Simulation summary

HBr on Ir(111) precovered with 0.25 ML O in fcc sites, (2×2) cell, coverage 0.98 per nm², intact by vdW-DF2 (remark: not checked against measurements; at best metastable, as a reacted form is lower in r2SCAN+rVV10) => adsorption energy, negative when adsorption is favourable -0.36 eV
dicobalt hexacarbonyl tert-butylacetylene adsorbed on bare MgO(100), coverage 0.71 per nm², intact by rev-vdW-DF2//r2SCAN+rVV10 (remark: not checked against measurements) => adsorption energy, negative when adsorption is favourable -0.78 eV
Zn(acac)2 adsorbed on α-cristobalite SiO2(101) with 4.9 single silanols per nm², coverage 0.61 per nm², intact by HSE06-D3//r2SCAN+rVV10 (remark: the same calculation in r2SCAN+rVV10 missed its lab check) => adsorption energy, negative when adsorption is favourable -1.40 eV
Te(SiMe3)2 adsorbed on bare Cu(111), coverage 0.67 per nm², intact by r2SCAN+rVV10 (remark: this method missed its lab check) => adsorption energy, negative when adsorption is favourable -1.56 eV
ZrCp(NMe2)3 adsorbed on β-Si3N4(0001) with 6.0 F and 6.0 NH per nm², coverage 0.67 per nm², intact by ωB97M-V//r2SCAN+rVV10 (remark: not checked against measurements) => adsorption energy, negative when adsorption is favourable -0.80 eV
In(acac)3 adsorbed on hydroxylated α-Al2O3(0001), with 15.3 bridging OH per nm², coverage 0.73 per nm², intact by HSE06-D3//r2SCAN+rVV10 (remark: not checked against measurements) => adsorption energy, negative when adsorption is favourable -2.00 eV
NHNH adsorbate on Mo(111) by RPBE//rev-vdW-DF2 (remark: the same calculation in rev-vdW-DF2 missed its lab check) => surface binding energy of the adsorbate, E_b (negative if bound) -2.22 eV, reaction energy of formation from gaseous NH3 and gaseous H2 1.03 eV
SiH2Cl2 adsorbate on a clean AlN(10-10) substrate, coverage 1.08 per nm², intact by rev-vdW-DF2//r2SCAN+rVV10 (remark: not checked against measurements; at best metastable, as a reacted form is lower in r2SCAN+rVV10) => adsorption energy, negative when adsorption is favourable -0.79 eV